Computed values

Task: estimate the HSE result for Gd7ScNb8O32 in C2.
Answer: calculated band gap with SOC 5.15 eV

Q: What does r²SCAN give for Hf3GaC in Pm-3m, cubic?
A: The magnetization M is 0.00 μB/atom.

Task: estimate the r²SCAN+rVV10 result for a neutral Sn vacancy defect in BaSn3S4 in Pm, monoclinic (under tin-rich conditions).
Answer: E_f 1.24 eV

Task: estimate the r²SCAN result for the He interstitial in V8Ga in C2/m, monoclinic.
Answer: binding energy of a single interstitial He atom -3.38 eV, V(host + one He atom) − V(host) 5.3 Å3 and change in the cell's net magnetic moment due to a single helium interstitial 0.91 Bohr magnetons

Task: estimate the r²SCAN result for Y3Au4Zn2 in Amm2.
Answer: shear modulus 30 GPa and Young's modulus 82 GPa

Q: What does r²SCAN give for Na4NpSe5 in I4/m?
A: The mass per unit volume is 4.75 g/cm3, the formation energy with respect to competing phases is 104 meV per atom and the E_coh is 3.39 eV atom⁻¹.

Q: What does r²SCAN+rVV10 give for Ag2CdSnSe3S in Pc?
A: The mass per unit volume is 5.57 g/cm3, the formation energy with respect to competing phases is 8 meV per atom and the E_coh is 3.19 eV atom⁻¹.

Q: What does the study of doping limits (r²SCAN, against HSE06's band edges) give for Pb3SiO5 in P21?
A: The n-type doping limit below the conduction band minimum is 0.31 eV.